Calculated properties

Within r2SCAN, wurtz-kesterite Cu2ZnSnS4 is found to have a magnetic moment of 0.00 μ_B/atom.
Within Boltzmann equation in r2SCAN, Cd2V2O7 in C2/m, No. 12 is found to have a wave-like tunneling fraction of the lattice thermal conductivity at 300 K from the Boltzmann transport equation with r2SCAN of 16.91 %, an anisotropy factor κ_lat(max)/κ_lat(min) at T = 300 K from the BTE with the r2SCAN meta-GGA of 1.33, a 300 K lattice thermal conductivity (LTC) in the lowest-κ direction from r2SCAN Boltzmann transport calculations of 2.16 W/m·K, a r2SCAN BTE mode-averaged phonon linewidth normalized by frequency at 300 K of 5.13 % and an orientationally averaged κ_lat at 300 K from r2SCAN of 2.53 W/m·K.
Within r2SCAN, MgNi12Al3 in P4/mmm, No. 123 is found to have a density of 7.54 g/cc, a formation energy with respect to competing phases of 24 meV atom⁻¹, an atomization energy per atom of 4.60 eV atom⁻¹ and a density of states at the Fermi energy of 0.50 per eV per atom.
Within PBEsol, Pt5B2 in C2/c (wavelength: 633, thickness: 10) is found to have a volume-normalized absorption cross-section of a small spherical particle in water, averaged over λ = 400–700 nm of 17.3 μm² per μm³, a volume-normalized absorption cross-section of a small spherical particle in water, averaged over λ = 700–1350 nm of 5.7 μm² per μm³ and an avg. imaginary dielectric constant from band-to-band transitions (800–2500 nm) of 32.9.
Within r2SCAN, Ti3CN2 in Immm, No. 71 is found to have a theoretical energy gap of 0.00 eV.
CdWN2 in P6_3/mmc, No. 194 was studied in r2SCAN, where its magnetic moment equals 0.00 μ_B/atom.
Within r2SCAN, the (001) surface of Tb4Se5 in I4/m is found to have a vacuum work function of 3.00 eV.
InNbO4 in P2/c, No. 13 was studied in G0W0 with the Bethe-Salpeter equation (from r2SCAN), where its lowest zero-momentum exciton energy EX (G0W0/BSE) equals 4.64 eV and its theoretical excitonic binding energy entering the optical bandgap equals 0.64 eV.
Within r2SCAN with the gap of HSE06, with independent particles, α-Li3BN2 is found to have an imaginary refractive index k of the film at 532 nm of 0.00 and a real part of the film's complex refractive index at 532 nm of 1.97.
Within ensemble Monte Carlo (on r2SCAN's valleys corrected by HSE06), CdAsP in I2_12_12_1, No. 24 is found to have an electron v_avg from x = 0 to 50 nm under an applied field of 100 kV/cm of 2.51 10⁷ cm/s and an electron drift velocity vd at E = 100 kV/cm of 0.50 10⁷ cm/s.
Within rev-vdW-DF2, 1T-HfTe2 is found to have a volume per atom of 29.9 Å³/atom.
Within AMSET without the carriers' screening of phonons (r2SCAN's bands fitted to HSE06's, with spin-orbit coupling), BaMg2P2 in P-3m1 is found to have a μn at 900 K from AMSET of 13 cm² V⁻¹ s⁻¹, an AMSET power factor at 900 K and optimal electron doping of 19.6 μW/(cm K²), a S (AMSET, ne = 10¹⁹ cm⁻³, T = 900 K) of -462 uV/K, a zT_max (n-type, 900 K, assumed κ_lat) of 0.96, an electron mobility μe at 900 K along the second-highest-mobility axis (AMSET) of 19 cm² V⁻¹ s⁻¹ and a 1/τ_POP (electrons, pure crystal, 900 K) of 274.0 per ps.
SrW2O6 in C2/m, No. 12 was studied in Boltzmann equation in r2SCAN, where its wave-like tunneling fraction of the lattice thermal conductivity at 300 K from the Boltzmann transport equation with r2SCAN equals 2.82 %, its anisotropy factor κ_lat(max)/κ_lat(min) at T = 300 K from the BTE with the r2SCAN meta-GGA equals 2.01, its 300 K lattice thermal conductivity (LTC) in the lowest-κ direction from r2SCAN Boltzmann transport calculations equals 3.77 W/m·K, its r2SCAN BTE mode-averaged phonon linewidth normalized by frequency at 300 K equals 1.60 % and its average κL at 300 K (BTE, r2SCAN) equals 6.23 W/m·K.
Ca6RhPt in P-31c, No. 163 was studied in r2SCAN, where its E_form equals -0.44 eV atom⁻¹.
YZnSn in P6_3/mmc, No. 194 was studied in rev-vdW-DF2, where its volume per atom equals 22.9 Å³/atom.
Li4Fe(P3O9)2·4H2O in P-1, No. 2 was studied in r2SCAN+U, where its B0 equals 34 GPa.
The (11-20) surface of Re3Rh in P63/mmc was studied in r2SCAN, where its vacuum work function equals 4.62 eV.
K4Nb3O10 in I4/mmm, No. 139 was studied in r2SCAN, where its volume per atom equals 14.0 Å³/atom.
ordered GaSb0.75As0.25 in P-43m, No. 215 (temperature: 900, bands: hse06, carriers: electrons, doping: 19) was studied in phonons at Γ and the response to a field (r2SCAN+rVV10), where its AMSET input static dielectric constant ε0 equals 16.4 and its effective POP energy equals 29 meV.
Within isotropic Eliashberg theory in PBEsol, TaVC2 in R-3m, No. 166 is found to have a superconducting transition temperature from isotropic Eliashberg theory of 7.8 K.
Bi4SnTe7 in P-3m1 was studied in r2SCAN, where its r2SCAN λep at a hole doping of 0.1 h⁺/atom equals 1.05, its Allen–Dynes log-average phonon frequency (0.1 holes/atom, r2SCAN) equals 7.3 meV, its superconducting Tc from an anisotropic r2SCAN calculation at a hole concentration of 0.1 per atom equals 7.3 K and its r2SCAN-calculated critical temperature for superconductivity at a hole doping level of 0.1 per atom equals 6.6 K.
the (111) BaCu2Sb2 surface in P4/nmm, No. 129 was studied in r2SCAN, where its vacuum work function equals 3.76 eV.
Within an independent-particle absorption spectrum (r2SCAN, shifted to HSE06's gap), SrGe2O5 in Pbam, No. 55 is found to have a theoretical absorption onset relative to the band gap of 0.28 eV, a double refraction for 589 nm light of 0.071 and an optical constant n at 589 nm of 1.89.
FePt5 in Cmmm, No. 65 was studied in r2SCAN, where its magnetic moment equals 0.88 μ_B/atom.